## protolytic elimination of HCl from BCl3 + (CH3)2NNH2 to form BCl2NHN(CH3)2 in the gas phase
ωB97M-V//ωB97X-D3(BJ) results
Eckart tunnelling factor κ at 100 °C for the highest TS: 1.4
Eckart tunnelling factor κ at 200 °C for the highest TS: 1.3
Eckart tunnelling factor κ at 300 °C for the highest TS: 1.2
Eckart tunnelling factor κ at 400 °C for the highest TS: 1.1

## aqueous cleavage of the B-N bond of B(OH)2-NHB(NH2)2 (a cluster model of boron nitride) by OH⁻, 3 additional explicit H₂O, etchant at 1 mol L⁻¹, associative reaction path
DLPNO-CCSD(T)/CBS//B3LYP-D4 plus ωB97M-V/SMD solvation results
remark: this method missed its lab check
Gibbs free energy change from the separated reactants to the product complex at 25 °C: -21.0 kJ mol⁻¹